First-principles data

## cesium lanthanum dysprosium sulfide (Cs3La2DyS6) (C2/m)
r²SCAN+rVV10 results
a-axis hole effective mass: 1.2 m₀
m*_h,b: 1.2 m₀
effective mass of holes along c*: 3.3 m₀

## Ba6PdS5 (C2/m)
r²SCAN+rVV10 results
effective mass of holes at an angle of 7° to [10−1]: 0.95 m₀
m*_h,b: 5.3 m₀
effective mass of holes at an angle of 7° to [101]: 5.8 m₀

## potassium copper oxide (K3CuO3) (P-1)
r2SCAN results
effective mass of holes at an angle of 5° to [1−10]: 4.3 m₀
effective mass of holes at an angle of 17° to [11−1]: 16 m₀
effective mass of holes at an angle of 7° to [111]: 18 m₀

## lithium yttrium chloride (LiYCl4) (I4_1/a)
r2SCAN results
effective mass of holes in the a–b plane: 7.9 m₀
m_h* (∥ c): 1.2 m₀

## RbEu(SO4)2 (C2/c)
r2SCAN results
m_h* (∥ c): 7.4 m₀
m*_h,b: 16 m₀

## Ca3Ti2Si4O14 (C2/c)
r²SCAN+U results
m_h* (∥ c): 2.2 m₀

## C13H19NO2 (P-1)
r²SCAN+rVV10 results
a-axis hole effective mass: 9.2 m₀
m*_h,b: 24 m₀

## C8H20S2Si2 (P-1)
r²SCAN+rVV10 results
effective mass of holes at an angle of 3° to [11−1]: 3.6 m₀
hole effective mass at 21° from the a axis: 12 m₀
effective mass of holes at an angle of 12° to [111]: 20 m₀

## silver rhodium fluoride (AgRhF6) (P-1)
r2SCAN results
effective mass of holes at an angle of 17° to [101]: 1.3 m₀
m_h* (21° from b*): 3.9 m₀
effective mass of holes at an angle of 17° to [10−1]: 5.7 m₀

## calcium zinc manganese fluoride (CaZn2MnF8) (I-4)
r²SCAN+U results
effective mass of holes in the a–b plane: 12 m₀

## silver iron vanadium oxide (Ag3FeV2O8) (C2/c)
r²SCAN+U results
m_h* (10° from c): 3.0 m₀
m*_h,b: 3.8 m₀
hole effective mass at 10° from the normal to the bc plane: 15 m₀

## platinum chromium tantalum oxide (PtCrTaO6) (P4_2nm)
r²SCAN+U results
effective mass of holes in the a–b plane: 5.8 m₀
m_h* (∥ c): 6.0 m₀

## silver scandium hafnium selenide (Ag3Sc3HfSe8) (R-3m)
r2SCAN results
effective mass of holes in the a–b plane: 0.30 m₀
m_h* (∥ c): 0.90 m₀

## rubidium titanium fluoride (RbTiF4) (P4/mbm)
r²SCAN+U results
effective mass of holes in the a–b plane: 16 m₀

## KGdGe2O6 (C2/c)
r2SCAN results
hole effective mass at 10° from the a axis: 3.4 m₀
m*_h,b: 4.1 m₀
hole effective mass at 10° from the normal to the ab plane: 20 m₀

## Cs2CdGeS4 (Fddd)
r²SCAN+rVV10 results
a-axis hole effective mass: 1.2 m₀
m_h* (∥ c): 1.4 m₀
m*_h,b: 6.1 m₀

## strontium calcium gallium oxide (SrCaGa4O8) (Imm2)
r2SCAN results
m*_h,b: 14 m₀
m_h* (∥ c): 28 m₀
a-axis hole effective mass: 39 m₀

## Am(OH)2Cl (P2_1/m)
r2SCAN results
m*_h,b: 31 m₀
m_h* (∥ c): 41 m₀

## BaGa2Te2Se2 (Cccm)
r²SCAN+rVV10 results
m_h* (∥ c): 0.34 m₀
a-axis hole effective mass: 0.99 m₀
m*_h,b: 8.2 m₀

## thallium manganese fluoride (Tl2MnF4) (I4/mmm)
r²SCAN+U results
effective mass of holes in the a–b plane: 27 m₀
m_h* (∥ c): 14 m₀

## rubidium strontium zinc fluoride (RbSrZnF6) (Imma)
r2SCAN results
a-axis hole effective mass: 1.3 m₀
m_h* (∥ c): 9.6 m₀
m*_h,b: 12 m₀

## thallium protactinium vanadium oxide (TlPaVO5) (C2/c)
r2SCAN results
hole effective mass at 12° from the a axis: 2.5 m₀
hole effective mass at 12° from the normal to the ab plane: 5.9 m₀
m*_h,b: 6.0 m₀

## rubidium silver yttrium bromide (RbAgYBr5) (C2/c)
r²SCAN+rVV10 results
hole effective mass at 17° from the a axis: 1.4 m₀
hole effective mass at 17° from the normal to the ab plane: 2.7 m₀
m*_h,b: 2.9 m₀

## cesium potassium silver arsenide (Cs3KAg2As2) (Pm)
r²SCAN+rVV10 results
effective mass of holes at an angle of 11° to [10−1]: 1.5 m₀
effective mass of holes at an angle of 7° to [101]: 3.0 m₀
m*_h,b: 4.0 m₀